[BEEF-vdW] Pt4Pd3 (Immm), (100) surface, 6.9 Å film (remark: doubtful: it includes the strain energy of another functional's geometry): E_surf = 1.74 J/m2
[r²SCAN+D3(BJ)] Cu2Te (No. 12), neutral native Te interstitial, 24-site supercell: D(E) averaged from about 0.4 eV below to about 0.4 eV above EF = 0.277 states/eV per atom